First-principles data

Within PET-OMat-S (machine-learned potential), Li7O2Cl3 [I4/mmm] is found to have a G_VRH of 27.84 GPa, a Young's modulus E in the Hill approximation of 68.98 GPa, an elastic stiffness c11 of 84.00 GPa, an elastic stiffness c12 of 19.74 GPa, an elastic stiffness c13 of 29.64 GPa and an elastic stiffness c33 of 70.14 GPa. MnInCu2Se4 [I-42m] was studied in PET-OMat-S (machine-learned potential), where its G_VRH equals 15.53 GPa, its Young's modulus E in the Hill approximation equals 42.66 GPa, its elastic stiffness c11 equals 68.60 GPa, its elastic stiffness c12 equals 50.72 GPa, its elastic stiffness c13 equals 49.72 GPa and its elastic stiffness c33 equals 67.68 GPa. SnZrBr8 [P2] was studied in rVV10, where its G_VRH equals 6.92 GPa, its Young's modulus E in the Hill approximation equals 18.02 GPa and its Poisson's ratio (Voigt–Reuss–Hill average) equals 0.302. Within PET-OMat-S+D3(BJ) (machine-learned potential), AsSeI [P3m1] is found to have a G_VRH of 13.85 GPa, a Young's modulus E in the Hill approximation of 35.05 GPa, an elastic stiffness c11 of 67.73 GPa, an elastic stiffness c12 of 21.48 GPa, an elastic stiffness c13 of 9.22 GPa and an elastic stiffness c33 of 30.33 GPa.